DFT results

Task: estimate the DD-r²SCAN result for a C atom occupying an O lattice site neighboring an O vacancy defect in monoclinic HfO₂ in P2₁/c, #14 (at O sites with 4 Hf neighbors (average 2.20 Å) and 4 Hf neighbors (average 2.20 Å), spin moment 1 μB in the -1 charge state and 0 μB in the -2 charge state, with the -1 charge state in a metastable structure) (remark: the host also self-traps holes; such values missed their lab check).
Answer: vertical transition energy for radiative hole capture, initial charge state -2 3.98 eV and vertical valence-band-to-defect transition energy, initial charge -1 5.80 eV

Task: estimate the r²SCAN+rVV10 result for a top Hf atom (originally bonded to 6 F; already out on the surface, 6.3 Å from its lattice site) carrying 4 tfac (the surface has 4 F fewer; tfac = trifluoroacetylacetonate) on fluorinated monoclinic HfO2(-111), with 18.3 F per nm² (in a rebuilt form of the surface, 1.31 nm² cell) (remark: crowded by its periodic images; includes a rearrangement of the surface; the surface has many rebuilt forms, and lower ones may exist; the surface is metastable, as it has a lower form).
Answer: Bader charge on Hf 2.81 e, net Bader charge of all ligands -2.58 e, Δz of the Hf atom (positive outward) 0.46 angstrom, length of the shortest bond between Hf and a surface atom 2.10 angstrom and number of bonds anchoring the hafnium atom to the surface that remain 1